- ZB GaN containing 41.7% scandium (cation basis), cell and ions relaxed to zero stress, single Ga28Sc20N48 SQS cell: HSE06 on r²SCAN+rVV10 geometries (remark: not checked against measurements) highest filled level relative to the wurtzite phase's (aligned at the anions) -0.21 eV, lowest empty level relative to the wurtzite phase's (aligned at the anions) 0.02 eV
- layered hexagonal ZnO alloyed with Mg (4.17% of the cation sublattice), flat layers imposed, cell and ions relaxed to zero stress, single Zn46Mg2O48 SQS cell: HSE06 on r²SCAN+rVV10 geometries (remark: not checked against measurements) highest filled level relative to the wurtzite phase's (aligned at the anions) -0.08 eV, lowest empty level relative to the wurtzite phase's (aligned at the anions) 0.05 eV
- zinc blende GaN with Er on 41.7% of the cation sites, stress-free, one quasi-random Ga28Er20N48 cell: HSE06 on r²SCAN+rVV10 geometries (remark: not checked against measurements; 4f levels left out) highest filled level relative to the wurtzite phase's (aligned at the anions) 0.07 eV, lowest empty level relative to the wurtzite phase's (aligned at the anions) -0.10 eV
- rock salt Al0.83Sc0.17N with La on 8.33% of the cation sites, stress-free, one quasi-random Al36Sc8La4N48 cell: HSE06 on r²SCAN+rVV10 geometries (remark: not checked against measurements) highest filled level relative to the wurtzite phase's (aligned at the anions) 0.58 eV, lowest empty level relative to the wurtzite phase's (aligned at the anions) -0.63 eV
- ZB Al0.67Sc0.33N containing 12.5% boron (cation basis), cell and ions relaxed to zero stress, single Al26Sc16B6N48 SQS cell: HSE06 on r²SCAN+rVV10 geometries (remark: not checked against measurements) highest filled level relative to the wurtzite phase's (aligned at the anions) 0.26 eV, lowest empty level relative to the wurtzite phase's (aligned at the anions) -0.26 eV
- ZB AlN containing 8.33% neodymium (cation basis), cell and ions relaxed to zero stress, single Al44Nd4N48 SQS cell: HSE06 on r²SCAN+rVV10 geometries (remark: not checked against measurements; 4f levels left out) highest filled level relative to the wurtzite phase's (aligned at the anions) -0.14 eV, lowest empty level relative to the wurtzite phase's (aligned at the anions) -0.66 eV
- layered hexagonal (held flat) ZnO with Cd on 16.7% of the cation sites, stress-free, one quasi-random Zn40Cd8O48 cell: HSE06 on r²SCAN+rVV10 geometries (remark: not checked against measurements) highest filled level relative to the wurtzite phase's (aligned at the anions) -0.05 eV, lowest empty level relative to the wurtzite phase's (aligned at the anions) 0.03 eV
- ZB GaN containing 33.3% scandium (cation basis), cell and ions relaxed to zero stress, single Ga32Sc16N48 SQS cell: HSE06 on r²SCAN+rVV10 geometries (remark: not checked against measurements) highest filled level relative to the wurtzite phase's (aligned at the anions) -0.02 eV, lowest empty level relative to the wurtzite phase's (aligned at the anions) 0.23 eV
- rock salt Zn0.67Mg0.33O with Be on 8.33% of the cation sites, stress-free, one quasi-random Zn28Mg16Be4O48 cell: HSE06 on r²SCAN+rVV10 geometries (remark: not checked against measurements) highest filled level relative to the wurtzite phase's (aligned at the anions) 0.50 eV, lowest empty level relative to the wurtzite phase's (aligned at the anions) 0.57 eV
- layered hexagonal (held flat) GaN with B on 2.08% of the cation sites, stress-free, one quasi-random Ga47BN48 cell: HSE06 on r²SCAN+rVV10 geometries (remark: not checked against measurements) highest filled level relative to the wurtzite phase's (aligned at the anions) 0.40 eV, lowest empty level relative to the wurtzite phase's (aligned at the anions) -0.08 eV
- zb-Al0.67Sc0.33N:Ge with Ge on 12.5% of cation sites and compensating cation vacancies on 4.17%, cell and ions relaxed to zero stress, single Al24Sc16Ge6N48 SQS cell: HSE06 on r²SCAN+rVV10 geometries (remark: not checked against measurements) highest filled level relative to the wurtzite phase's (aligned at the anions) -0.08 eV, lowest empty level relative to the wurtzite phase's (aligned at the anions) -0.55 eV
- ZB GaN containing 16.7% gadolinium (cation basis), cell and ions relaxed to zero stress, single Ga40Gd8N48 SQS cell: HSE06 on r²SCAN+rVV10 geometries (remark: not checked against measurements; 4f levels left out) highest filled level relative to the wurtzite phase's (aligned at the anions) -0.02 eV, lowest empty level relative to the wurtzite phase's (aligned at the anions) -0.11 eV